Simulation summary

| Crystal | Space group | Case | experimental value | Functional | Result |
|---|---|---|---|---|---|
| orthorhombic BaCl2 | - | - | density 3.9 g/cm³ (given as relative density) | r2SCAN0 | calculated minimum direct band gap 7.38 eV; D_calc 3.91 g/cm³; energy relative to competing phases 7 meV/atom |
| CoBeB | P4/nmm | - | - | DFT-PBE | magnetization M 0.00 μB per atom |
| Na2FeRuO4 | #10 | double counting: following, kelvin: 600 | - | PBEsol+DMFT at 600 K, paramagnetic | paramagnetic DFT+DMFT gap 0.0 eV; largest dynamically screened local magnetic moment along a single axis in the paramagnetic phase (DMFT) 4.7 μ_B; largest equal-time local moment ⟨m_z²⟩^(1/2) from dynamical mean-field theory (DMFT) 4.77 μ_B |
| K2RuTaO6 | #194 | - | - | DFT-r2SCAN | calculated band gap Eg 1.12 eV |
| Tl2TcF6 | #164 | - | - | r2SCAN+rVV10 | atomic volume 15.9 Å³/atom |
| ReTeS | #216 | - | - | r2SCAN+rVV10 | compression modulus 86 GPa |
| TlCaCl3 | #221 | - | - | DFT-r2SCAN | atomic volume 30.4 Å³/atom |
| Li2Mn2O5 | #12 | - | - | r2SCAN+U | atomic volume 9.1 Å³/atom |
| Sr3Rh2O7 | #139 | - | - | DFT-r2SCAN | atomic volume 13.1 Å³/atom |
| Mn11Fe8CoB19 | #1 | - | - | DFT-r2SCAN | energy of the lowest non-ferromagnetic order relative to the ferromagnetic state 35 meV per magnetic atom |
| Ca2Pt2In | #15 | - | - | DFT-r2SCAN | atomic volume 22.6 Å³/atom |
| Rb3MnH5 | #193 | - | - | a learned potential, which relaxed it where DFT didn't | relaxed volume (MLIP only) 18.60 Å³/atom; formation energy after relaxation with a machine-learned potential only -0.053 eV/atom; distance to the convex hull for the structure optimised solely with a machine-learnt potential 146 meV/atom |